DFT results

At the PBEsol level, Cl diffusion along the coincidence interface of Cu(001) with TiN(001) (matched at 13:9 surface cells, rotated by 33.7°, TiN strained by 1.5% and 1.5%) (remark: the same calculation in r2SCAN missed its lab check; an idealized interface) shows an activation energy including any defect formation (along [110]) of 0.92 eV and an activation energy including any defect formation (along [-110]) of 0.92 eV.
According to RPBE, Sb diffusion along the (10-12)[1-210] symmetric tilt grain boundary in hcp Ru (remark: the same calculation in r2SCAN missed its lab check) has an activation energy including any defect formation (along [1-210]) of 3.21 eV, an activation energy including any defect formation (along [10-1-1]) of 3.66 eV, an activation energy in the easiest direction minus the bulk's of -1.18 eV and an activation energy in the easiest direction minus the bulk's, plus the segregation energy of -1.56 eV.
At the PBEsol level, titanium interfacial diffusion at the coincidence-lattice interface of Ru(0001) against N-terminated TiN(111) (near-coincidence 16:13 cell, rotated through 13.9°, TiN layer under 0.3% and 0.3% in-plane strain) (remark: the same calculation in r2SCAN missed its lab check; an idealized interface) shows an activation energy including any defect formation (along [2-1-10]) of 4.16 eV, an activation energy including any defect formation (along [01-10]) of 4.16 eV, an activation energy in the easiest direction minus the bulk's of -1.17 eV and an activation energy in the easiest direction minus the bulk's, plus the segregation energy of -3.49 eV.
According to r2SCAN, Th diffusion along the coincidence interface of Ir(111) with TiN(001) (near-coincidence 16:11 cell, rotated through 4.3°, TiN layer under 3.6% and 0.3% in-plane strain) (remark: this method missed its lab check; an idealized interface) has an activation energy including any defect formation (along [-101]) of 3.25 eV, an activation energy including any defect formation (along [1-21]) of 3.25 eV, an activation energy in the easiest direction minus the bulk's of 0.26 eV and an activation energy in the easiest direction minus the bulk's, plus the segregation energy of -1.49 eV.
According to PBEsol, interfacial diffusion of La at the Rh(111)/α-Al2O3(0001) coincidence interface with Al termination (near-coincidence 3:1 cell, rotated through 30°, Al2O3 layer under -2.2% and -2.2% in-plane strain) (remark: the same calculation in r2SCAN missed its lab check; an idealized interface; the cell's two interfaces act on each other across the thin layer) has an activation energy including any defect formation (along [-101]) of 2.67 eV, an activation energy including any defect formation (along [1-21]) of 2.67 eV, an activation energy in the easiest direction minus the bulk's of -0.39 eV and an activation energy in the easiest direction minus the bulk's, plus the segregation energy of -3.38 eV.
At the PBEsol level, Ru diffusion in bulk fcc Cu (remark: the same calculation in r2SCAN missed its lab check) shows an activation energy including any defect formation of 2.56 eV.
According to RPBE, P diffusion in bulk fcc Rh (remark: the same calculation in r2SCAN missed its lab check) has an activation energy including any defect formation of 1.89 eV.
According to r2SCAN, boron diffusion along the Σ=13 (431)[-111] symmetric tilt boundary of body-centred cubic Mo (remark: this method missed its lab check) has an activation energy including any defect formation (along [-111]) of 0.85 eV, an activation energy including any defect formation (along [2-57]) of 2.70 eV, an activation energy in the easiest direction minus the bulk's of -0.44 eV and an activation energy in the easiest direction minus the bulk's, plus the segregation energy of -3.03 eV.
At the RPBE level, H diffusion along the coincidence interface of Cu(111) with C-terminated 3C-SiC(-1-1-1) (matched at 13:9 surface cells, rotated by 13.9°, SiC strained by -1.4% and -1.4%) (remark: the same calculation in r2SCAN missed its lab check; an idealized interface) shows an activation energy including any defect formation (along [-101]) of 0.81 eV, an activation energy including any defect formation (along [1-21]) of 0.81 eV, an activation energy in the easiest direction minus the bulk's of 0.50 eV and an activation energy in the easiest direction minus the bulk's, plus the segregation energy of -0.10 eV.
At the r2SCAN level, H diffusion along the coincidence interface of Mo(110) with bcc Ta(110) (coincidence lattice with 9:8 surface cells, θ = 19.5°, ε(Ta) = 1.1%, 1.1%) (remark: this method missed its lab check; an idealized interface; the defect probably lies lower away from the interface; an atom of the conductor has entered the other material) shows an activation energy including any defect formation (along [-111]) of 0.32 eV, an activation energy including any defect formation (along [1-12]) of 0.32 eV, an activation energy in the easiest direction minus the bulk's of 0.15 eV and an activation energy in the easiest direction minus the bulk's, plus the segregation energy of -0.30 eV.
According to RPBE, Cl diffusion along the Σ3 (112)[1-10] symmetric tilt grain boundary in fcc Ir (remark: the same calculation in r2SCAN missed its lab check) has an activation energy including any defect formation (along [1-10]) of 2.52 eV, an activation energy including any defect formation (along [11-1]) of 2.60 eV, an activation energy in the easiest direction minus the bulk's of -0.46 eV and an activation energy in the easiest direction minus the bulk's, plus the segregation energy of -1.92 eV.
At the r2SCAN level, Zr diffusion in fcc Al along the Σ3 (111) symmetric tilt grain boundary with tilt axis [1-10] (remark: this method missed its lab check) shows an activation energy including any defect formation (along [1-10]) of 1.91 eV, an activation energy including any defect formation (along [11-2]) of 1.91 eV, an activation energy in the easiest direction minus the bulk's of 0.00 eV and an activation energy in the easiest direction minus the bulk's, plus the segregation energy of -0.23 eV.
According to RPBE, Ti diffusion along the coincidence interface of Cu(111) with β-Si3N4(0001) (matched at 9:1 surface cells, rotated by 0°, Si3N4 strained by -0.3% and -0.3%) (remark: the same calculation in r2SCAN missed its lab check; an idealized interface) has an activation energy including any defect formation (along [-101]) of 1.29 eV and an activation energy including any defect formation (along [1-21]) of 1.29 eV.
According to r2SCAN, N diffusion along the coincidence interface of Ru(0001) with β-Si3N4(0001) (near-coincidence 25:3 cell, rotated through 30°, Si3N4 layer under 2.6% and 2.6% in-plane strain) (remark: this method missed its lab check; an idealized interface) has an activation energy including any defect formation (along [2-1-10]) of 2.57 eV, an activation energy including any defect formation (along [01-10]) of 2.57 eV, an activation energy in the easiest direction minus the bulk's of 1.57 eV and an activation energy in the easiest direction minus the bulk's, plus the segregation energy of -0.87 eV.
At the RPBE level, O diffusion along the Ir(111)/β-Si3N4(0001) coincidence interface (near-coincidence 25:3 cell, rotated through 30°, Si3N4 layer under 3.2% and 3.2% in-plane strain) (remark: the same calculation in r2SCAN missed its lab check; an idealized interface; metastable, as the host can rebuild around the defect; some host atoms leave their sites in the lowest form) shows an activation energy including any defect formation (along [-101]) of 2.44 eV, an activation energy including any defect formation (along [1-21]) of 2.44 eV, an activation energy in the easiest direction minus the bulk's of -0.19 eV and an activation energy in the easiest direction minus the bulk's, plus the segregation energy of -3.79 eV.
At the PBEsol level, Th transport along the coincidence interface of Ir(111) with TaN(0001) of WC type, N-terminated (near-coincidence 16:13 cell, rotated through 13.9°, TaN layer under 2.7% and 2.7% in-plane strain) (remark: the same calculation in r2SCAN missed its lab check; an idealized interface) shows an activation energy including any defect formation (along [1-21]) of 3.86 eV.